Computed values

1. a shorted capacitor of polar (Pca21) Hf0.5Zr0.5O2 (111) between Ru(0001) electrodes, 6 cation planes thick, ordered alloy, hcp Ru strained to fit the film, abrupt single-domain model, polarization counted from cubic fluorite, with Al in place of all the outermost cations and 1/2 O removed for each outermost cation at its top interface: TASK on r²SCAN+rVV10 geometries (remark: not checked against measurements; such voltages were far off in lab checks, mostly with the wrong sign) V_built-in (top-electrode minus bottom-electrode electron barrier, zero electric displacement) -0.02 V
2. a-Si3N4 with 4.3 NH2/nm² and 4.3 NH/nm², reaction N-H* + Hf(NMe2)4 → N-Hf(NMe2)3* + HNMe2 (Hf(NMe2)4 = tetrakis(dimethylamido)hafnium) at a full inhibitor layer of 1,2,4-triazole (bound by triazole + NH2* → C2H2N3* + NH3; 3.4 per nm²), 1.16 nm² surface unit cell, gas-phase pressure of 10 Pa: transition-state theory on r²SCAN+rVV10 (remark: not checked against measurements; its edge-sharing tetrahedra may be unusually reactive; no saddle was found; one patch of a glass that a learned potential made; the products lie above the transition state; the slab has a lower form; with estimated vibrations) lg of the reactive collision probability at the surface at 250 °C -11.9
3. reduced-density amorphous InGaZnO4 (ρ = 5.24 g cm⁻³), In atom (bonded to 4 O at 1.97 to 2.21 Å), quenched sample no. 7, free of defects: LAK on r²SCAN geometries (remark: such values missed their lab check, which had only other elements; a learned potential made the glass; the sign means little, as η is near 1) C_Q(¹¹⁵In) -346 MHz
4. bare NiAl(110) surface, surface Al atom (bonded to 6 Ni and 3 Al, and to O of the adsorbate; 0.2 Å above the adsorbate-free surface's top heavy atom) beside intact adsorbed MoOCl4, adsorption density 1.08 nm⁻²: r²SCAN+rVV10 (remark: may be in another magnetic state; at best metastable, as a reacted form is lower) shortest Al-Ni bond distance 2.48 Å, max. Al-Ni bond distance 2.64 Å, d_min(Al–Al) 2.88 Å, longest Al–Al bond length 3.02 Å, Al–O(ads) bond length 1.82 Å